Relaxed structures from a DFT study of N on As's site at the B core of the 90° Shockley partial in BAs (F-43m)

They can include metastable forms and reference structures, such as a clean host or a free molecule. Learned potentials proposed many of the starting structures, and made any amorphous part.

The defect in the dipole's cell (As287B288N, charge -2), relaxed in r2SCAN:
576
Lattice="16.5858 -16.6472 0.0114 18.557 16.6472 -0.0169 0 0 13.5337" pbc="T T T"
As 17.334 -14.207 0.03
B 19.245 -13.497 0.029
As 13.288 -11.447 0.021
As 19.161 -11.427 0.02
B 15.241 -10.738 0.022
B 21.077 -10.708 0.016
As 9.281 -8.686 0.018
As 15.205 -8.655 0.017
As 21.042 -8.658 0.012
B 11.255 -7.963 0.005
B 17.164 -7.965 0.016
As 17.18 -5.888 0.016
As 22.977 -5.938 0.005
B 24.915 -5.307 0.022
B 7.26 -5.163 0.012
B 13.262 -5.165 0.012
B 19.142 -5.202 0.013
As 24.939 -3.281 0.021
As 30.623 -3.193 0.019
As 7.197 -3.066 0.008
As 13.339 -3.073 0.015
As 19.221 -3.128 0.015
B 26.844 -2.597 0.033
B 3.214 -2.43 0.029
B 15.355 -2.408 0.014
B 21.185 -2.445 0.008
As 21.359 -0.369 0.001
As 32.311 -0.372 0.017
As 15.569 -0.333 0.027
B 30.344 0.287 0.04
B 0.998 0.352 0.043
B 17.551 0.352 0.011
As 17.785 2.424 0.013
As 29.99 2.362 0.024
As 6.497 2.491 0.015
B 25.815 2.984 0.004
B 19.775 3.115 0.011
B 31.932 3.121 0.016
B 14.003 3.19 0.006
As 25.842 5.11 0.002
As 13.993 5.228 0.037
As 19.877 5.191 0.01
As 8.391 5.282 0.004
B 27.838 5.833 0.005
B 15.964 5.909 0.033
B 21.866 5.871 0.01
As 10.284 7.922 0.044
As 16.035 7.962 0.009
As 21.902 7.958 0.008
B 12.186 8.652 0.011
B 17.981 8.658 0.007
B 23.875 8.652 0.009
As 12.177 10.689 0.017
As 17.967 10.729 0.005
As 23.861 10.752 0.005
B 14.092 11.396 0.001
B 19.908 11.43 0.005
As 19.835 13.507 0.007
B 15.93 14.187 0.004
As 2.996 -0.338 0.072
B 6.752 0.402 0.088
As 12.057 2.649 0.053
B 11.608 0.655 0.338
B 10.406 5.848 0.263
B 9.966 0.648 1.017
As 9.367 2.64 1.536
As 10.306 -2.994 1.595
B 7.366 5.963 1.645
As 14.414 -14.217 1.717
B 16.339 -13.501 1.719
As 16.244 -11.428 1.713
As 22.048 -11.398 1.697
B 12.258 -10.785 1.711
B 18.18 -10.731 1.711
As 12.238 -8.672 1.702
As 18.141 -8.659 1.707
As 23.941 -8.653 1.679
B 8.291 -7.965 1.709
B 14.213 -7.965 1.71
B 20.082 -7.964 1.704
B 25.885 -8.001 1.695
As 25.879 -5.979 1.701
As 14.229 -5.869 1.71
As 20.095 -5.9 1.704
As 8.291 -5.837 1.699
B 27.795 -5.281 1.722
B 16.212 -5.191 1.71
B 22.041 -5.225 1.697
B 10.281 -5.117 1.653
As 22.105 -3.158 1.7
As 27.791 -3.238 1.732
As 4.244 -3.103 1.721
As 16.292 -3.11 1.714
B 24.053 -2.506 1.703
B 29.689 -2.506 1.714
B 6.199 -2.362 1.733
B 18.279 -2.426 1.708
B 12.383 -2.331 1.686
As 29.378 -0.469 1.713
As 24.169 -0.411 1.692
As 18.454 -0.349 1.714
B 20.435 0.338 1.698
B 33.244 0.343 1.699
B 14.692 0.376 1.731
As 26.743 2.28 1.728
As 14.894 2.45 1.705
As 20.727 2.407 1.702
As 3.646 2.454 1.713
B 28.877 2.964 1.706
B 16.854 3.128 1.705
B 22.767 3.072 1.7
B 5.521 3.195 1.693
B 11.169 3.651 1.66
As 28.83 5.105 1.699
As 16.943 5.199 1.699
As 22.849 5.161 1.7
N 11.206 5.309 1.684
B 12.795 5.827 1.691
B 24.857 5.822 1.707
B 18.911 5.891 1.699
As 13.089 7.917 1.696
As 24.877 7.946 1.699
As 18.957 7.966 1.697
B 15.049 8.615 1.695
B 20.919 8.66 1.697
As 15.045 10.693 1.694
As 20.907 10.744 1.697
B 16.977 11.406 1.694
B 22.862 11.456 1.697
As 16.91 13.482 1.692
B 18.826 14.193 1.695
As 18.622 16.289 1.701
As 12.726 -0.253 1.774
B 26.18 0.256 1.785
B 3.971 0.375 1.776
As 6.039 -0.263 1.875
As 9.843 -0.205 3.028
B 10.413 5.855 3.081
B 8.355 3.284 3.248
B 9.405 -2.278 3.29
B 30.377 0.293 3.341
As 12.008 2.572 3.336
As 8.404 5.293 3.258
As 10.289 7.929 3.326
As 17.339 -14.205 3.411
B 19.248 -13.491 3.413
As 13.292 -11.448 3.401
As 19.162 -11.425 3.403
B 15.245 -10.738 3.403
B 21.083 -10.72 3.393
As 9.28 -8.687 3.399
As 15.208 -8.657 3.4
As 21.046 -8.664 3.392
B 11.25 -7.952 3.389
B 17.166 -7.966 3.399
B 22.978 -7.981 3.375
As 17.182 -5.89 3.398
As 22.979 -5.941 3.385
As 11.257 -5.83 3.372
B 24.921 -5.316 3.382
B 19.143 -5.202 3.396
B 7.309 -5.108 3.4
B 13.251 -5.15 3.401
As 24.935 -3.293 3.387
As 30.639 -3.197 3.393
As 19.222 -3.13 3.397
As 7.297 -2.968 3.395
As 13.306 -3.049 3.41
B 3.198 -2.434 3.405
B 15.337 -2.401 3.41
B 21.184 -2.448 3.393
As 21.339 -0.372 3.389
As 32.343 -0.37 3.391
As 2.977 -0.341 3.422
B 23.292 0.286 3.378
B 1.003 0.353 3.4
B 17.543 0.354 3.425
B 11.775 0.45 3.428
As 23.712 2.348 3.412
As 17.787 2.427 3.399
As 29.998 2.364 3.381
As 6.479 2.558 3.394
B 25.822 2.983 3.44
B 13.968 3.15 3.394
B 19.778 3.116 3.394
B 31.94 3.122 3.385
As 25.844 5.109 3.419
As 13.976 5.203 3.354
As 19.88 5.194 3.389
B 27.841 5.832 3.393
B 15.954 5.894 3.36
B 21.871 5.877 3.389
As 16.029 7.951 3.381
As 21.909 7.968 3.387
B 12.191 8.655 3.382
B 17.976 8.651 3.385
B 23.888 8.669 3.387
As 12.184 10.689 3.391
As 17.964 10.723 3.384
As 23.886 10.783 3.384
B 14.1 11.393 3.391
B 19.903 11.425 3.386
As 19.828 13.501 3.385
B 15.944 14.187 3.386
B 26.837 -2.597 3.454
As 15.542 -0.326 3.45
As 26.604 -0.593 3.658
B 6.929 0.565 3.702
B 8.571 0.569 4.412
As 24.278 -0.554 4.942
As 9.196 2.531 4.93
As 10.29 -2.992 5.042
As 29.541 -0.405 5.046
As 11.188 5.231 4.985
B 7.429 5.956 5.004
As 14.411 -14.22 5.099
B 16.339 -13.504 5.103
As 16.244 -11.43 5.097
As 22.076 -11.39 5.076
B 12.287 -10.749 5.091
B 18.181 -10.732 5.095
As 12.255 -8.653 5.082
As 18.141 -8.661 5.091
As 23.954 -8.657 5.055
B 8.289 -7.968 5.09
B 14.223 -7.955 5.089
B 20.083 -7.969 5.085
B 25.899 -8.033 5.053
As 25.891 -5.982 5.069
As 14.238 -5.866 5.087
As 20.094 -5.908 5.086
As 8.29 -5.843 5.087
B 27.816 -5.305 5.098
B 16.22 -5.189 5.09
B 22.039 -5.238 5.078
B 10.274 -5.117 5.067
As 27.807 -3.272 5.116
As 22.096 -3.185 5.08
As 4.224 -3.122 5.089
As 16.304 -3.112 5.092
B 24.038 -2.568 5.069
B 29.675 -2.505 5.078
B 6.158 -2.367 5.087
B 18.292 -2.424 5.091
B 12.332 -2.322 5.117
As 18.487 -0.349 5.102
B 20.464 0.342 5.088
B 33.276 0.344 5.078
B 3.852 0.372 5.128
As 26.998 2.33 5.125
As 14.874 2.445 5.092
As 20.727 2.414 5.088
As 3.647 2.463 5.093
B 16.845 3.123 5.086
B 22.75 3.088 5.085
B 28.969 3.077 5.087
B 5.534 3.214 5.091
B 11.136 3.186 5.061
As 16.924 5.197 5.068
As 22.843 5.173 5.083
As 28.884 5.166 5.081
B 24.846 5.848 5.088
B 13.118 5.899 5.076
B 18.902 5.886 5.073
As 13.143 7.951 5.071
As 18.953 7.961 5.077
As 24.871 7.958 5.081
B 15.079 8.641 5.075
B 20.916 8.653 5.079
As 15.071 10.697 5.072
As 20.901 10.736 5.077
B 16.992 11.417 5.077
B 22.854 11.442 5.076
As 16.927 13.489 5.074
B 18.842 14.2 5.081
As 18.661 16.296 5.088
As 5.802 -0.284 5.179
As 12.485 -0.222 5.236
B 27.573 0.289 5.216
B 14.569 0.381 5.152
As 8.678 -0.26 6.413
B 9.135 -2.322 6.669
As 21.432 -0.377 6.744
B 23.471 0.29 6.718
B 30.423 0.293 6.74
As 23.753 2.36 6.747
B 8.354 3.261 6.663
As 8.338 5.286 6.711
B 10.256 5.95 6.714
As 10.259 7.973 6.748
As 17.343 -14.203 6.799
B 19.254 -13.493 6.796
As 13.294 -11.443 6.787
As 19.176 -11.422 6.783
B 15.248 -10.735 6.79
B 21.1 -10.702 6.772
As 9.283 -8.681 6.783
As 15.209 -8.651 6.785
As 21.056 -8.65 6.774
B 11.257 -7.959 6.77
B 17.169 -7.962 6.784
B 22.993 -7.967 6.755
As 17.185 -5.885 6.784
As 22.999 -5.919 6.767
As 11.271 -5.848 6.753
B 24.949 -5.279 6.771
B 7.256 -5.169 6.779
B 13.262 -5.162 6.776
B 19.15 -5.2 6.78
As 24.98 -3.22 6.782
As 30.648 -3.219 6.759
As 7.191 -3.076 6.774
As 13.339 -3.071 6.776
As 19.232 -3.125 6.782
B 26.921 -2.59 6.828
B 3.218 -2.429 6.798
B 15.355 -2.408 6.781
B 21.206 -2.448 6.773
As 32.371 -0.374 6.765
As 3.005 -0.336 6.846
As 15.571 -0.334 6.796
B 1.015 0.355 6.818
B 17.56 0.353 6.784
As 17.788 2.426 6.78
As 30.006 2.368 6.784
As 6.5 2.49 6.776
As 12.063 2.564 6.792
B 25.832 3.006 6.772
B 19.78 3.114 6.779
B 31.947 3.125 6.782
B 13.998 3.184 6.778
As 25.849 5.125 6.767
As 14.069 5.232 6.773
As 19.874 5.19 6.772
B 27.843 5.841 6.768
B 16.01 5.907 6.772
B 21.864 5.87 6.774
As 16.046 7.967 6.771
As 21.9 7.957 6.773
B 12.196 8.634 6.765
B 17.988 8.661 6.771
B 23.872 8.651 6.774
As 12.188 10.669 6.774
As 17.974 10.732 6.771
As 23.858 10.749 6.771
B 14.107 11.377 6.758
B 19.913 11.431 6.772
As 19.84 13.508 6.775
B 15.949 14.18 6.764
B 6.747 0.396 6.851
As 27.226 -0.587 7.053
B 11.601 0.582 7.068
B 9.951 0.573 7.766
As 29.48 -0.552 8.337
As 9.331 2.548 8.298
As 23.942 -8.649 8.446
B 10.28 -5.118 8.419
As 10.303 -2.999 8.362
B 7.38 5.97 8.412
As 14.417 -14.216 8.485
B 16.344 -13.5 8.487
As 16.252 -11.427 8.48
As 22.059 -11.396 8.463
B 12.261 -10.781 8.476
B 18.194 -10.729 8.478
As 12.239 -8.668 8.469
As 18.149 -8.657 8.474
B 8.29 -7.964 8.476
B 14.214 -7.961 8.477
B 20.093 -7.962 8.47
B 25.883 -8.008 8.459
As 25.881 -5.979 8.468
As 14.23 -5.863 8.477
As 20.107 -5.897 8.47
As 8.29 -5.838 8.466
B 27.814 -5.334 8.49
B 16.216 -5.188 8.476
B 22.058 -5.219 8.464
As 27.815 -3.315 8.518
As 4.245 -3.104 8.491
As 16.297 -3.107 8.48
As 22.128 -3.15 8.469
B 29.708 -2.579 8.457
B 24.085 -2.501 8.478
B 6.201 -2.363 8.502
B 18.29 -2.424 8.474
B 12.385 -2.343 8.453
As 18.491 -0.35 8.474
As 24.262 -0.411 8.465
As 12.726 -0.273 8.537
B 20.504 0.336 8.461
B 33.244 0.344 8.469
B 3.977 0.377 8.548
B 14.691 0.371 8.496
As 26.748 2.309 8.504
As 14.897 2.446 8.471
As 20.746 2.407 8.466
As 3.652 2.456 8.482
B 28.879 2.975 8.468
B 16.858 3.129 8.472
B 22.786 3.064 8.467
B 5.529 3.196 8.461
B 11.18 3.313 8.453
As 28.833 5.115 8.461
As 16.957 5.201 8.466
As 22.851 5.158 8.465
As 11.209 5.312 8.458
B 24.857 5.829 8.473
B 13.142 5.939 8.462
B 18.919 5.891 8.466
As 24.875 7.95 8.465
As 13.158 7.974 8.464
As 18.959 7.967 8.465
B 15.087 8.662 8.464
B 20.92 8.66 8.465
As 15.07 10.717 8.464
As 20.908 10.744 8.466
B 16.993 11.421 8.463
B 22.863 11.455 8.465
As 16.919 13.489 8.461
B 18.832 14.2 8.465
As 18.628 16.293 8.476
As 6.042 -0.263 8.645
B 26.235 0.279 8.578
As 9.848 -0.228 9.803
B 8.358 3.283 10.023
B 22.983 -7.981 10.149
As 11.257 -5.827 10.14
B 9.405 -2.29 10.064
As 32.287 -0.379 10.131
B 30.26 0.296 10.124
As 29.973 2.373 10.149
As 12.027 2.493 10.139
As 8.346 5.302 10.089
As 17.34 -14.203 10.181
B 19.251 -13.491 10.181
As 13.287 -11.451 10.167
As 19.172 -11.424 10.175
B 15.243 -10.741 10.168
B 21.1 -10.72 10.171
As 9.281 -8.683 10.165
As 15.208 -8.657 10.166
As 21.052 -8.664 10.163
B 17.168 -7.966 10.164
B 11.251 -7.949 10.156
As 17.186 -5.889 10.164
As 22.985 -5.939 10.158
B 24.927 -5.318 10.164
B 19.149 -5.2 10.161
B 7.309 -5.11 10.168
B 13.251 -5.147 10.171
As 24.954 -3.283 10.172
As 30.633 -3.199 10.18
As 19.233 -3.126 10.162
As 7.299 -2.972 10.165
As 13.306 -3.047 10.182
B 26.865 -2.604 10.198
B 3.199 -2.433 10.175
B 15.339 -2.4 10.176
B 21.201 -2.444 10.161
As 21.399 -0.37 10.172
As 2.977 -0.34 10.194
As 15.548 -0.327 10.211
B 23.384 0.282 10.187
B 0.998 0.355 10.175
B 11.79 0.41 10.213
B 17.555 0.355 10.181
As 23.729 2.35 10.189
As 17.791 2.428 10.163
As 6.479 2.56 10.168
B 25.82 3.004 10.213
B 13.975 3.148 10.158
B 19.784 3.114 10.157
B 31.93 3.114 10.15
As 25.843 5.122 10.184
As 14.058 5.212 10.154
As 19.878 5.192 10.16
B 27.841 5.837 10.16
B 16.003 5.895 10.158
B 21.87 5.874 10.158
B 10.257 5.971 10.176
As 10.259 7.987 10.157
As 16.04 7.96 10.157
As 21.909 7.967 10.155
B 12.198 8.639 10.162
B 17.984 8.657 10.157
B 23.888 8.669 10.155
As 12.187 10.67 10.172
As 17.968 10.729 10.156
As 23.886 10.782 10.153
B 14.099 11.391 10.162
B 19.906 11.428 10.156
As 19.828 13.503 10.156
B 15.937 14.183 10.151
As 26.646 -0.591 10.349
B 6.935 0.567 10.472
B 8.578 0.57 11.182
As 9.198 2.534 11.704
As 12.253 -8.654 11.849
As 23.949 -8.659 11.84
B 22.035 -5.237 11.849
B 10.274 -5.116 11.839
As 10.291 -2.99 11.817
B 20.457 0.342 11.848
B 33.212 0.34 11.848
B 11.139 3.188 11.827
As 28.879 5.166 11.849
B 13.12 5.901 11.844
B 7.424 5.956 11.824
As 18.954 7.962 11.849
B 15.076 8.647 11.848
B 20.917 8.653 11.848
As 20.902 10.736 11.846
B 16.986 11.421 11.847
B 22.856 11.442 11.845
As 16.915 13.495 11.849
B 18.833 14.201 11.848
As 18.627 16.293 11.847
As 14.394 -14.222 11.867
B 16.329 -13.509 11.869
As 16.238 -11.433 11.863
As 22.074 -11.391 11.879
B 12.282 -10.751 11.858
B 18.177 -10.735 11.862
As 18.138 -8.664 11.858
B 8.289 -7.969 11.859
B 14.222 -7.956 11.856
B 20.08 -7.971 11.853
B 25.894 -8.034 11.876
As 25.883 -5.988 11.874
As 14.238 -5.866 11.854
As 20.092 -5.909 11.853
As 8.291 -5.843 11.856
B 27.807 -5.305 11.871
B 16.22 -5.19 11.855
As 27.787 -3.273 11.884
As 22.096 -3.181 11.854
As 4.226 -3.122 11.858
As 16.304 -3.112 11.857
B 24.038 -2.569 11.86
B 29.65 -2.5 11.863
B 6.161 -2.365 11.855
B 18.291 -2.424 11.853
B 12.333 -2.32 11.9
As 24.301 -0.546 11.878
As 29.461 -0.412 11.866
As 5.809 -0.283 11.949
As 18.485 -0.349 11.859
B 27.527 0.296 11.918
B 3.856 0.372 11.897
B 14.574 0.383 11.917
As 26.986 2.334 11.878
As 14.879 2.446 11.86
As 20.724 2.413 11.852
As 3.646 2.462 11.863
B 16.849 3.123 11.854
B 22.744 3.088 11.853
B 28.955 3.079 11.861
B 5.531 3.213 11.866
As 11.189 5.235 11.904
As 16.926 5.197 11.864
As 22.842 5.172 11.852
B 24.844 5.848 11.858
B 18.903 5.886 11.857
As 13.142 7.953 11.854
As 24.871 7.958 11.85
As 15.064 10.705 11.85
As 12.493 -0.216 12.024
As 8.695 -0.227 13.196
B 9.144 -2.303 13.446
B 8.343 3.265 13.437
B 22.975 -7.978 13.53
As 11.27 -5.851 13.522
As 26.615 -0.584 13.511
B 23.332 0.284 13.509
As 23.714 2.346 13.523
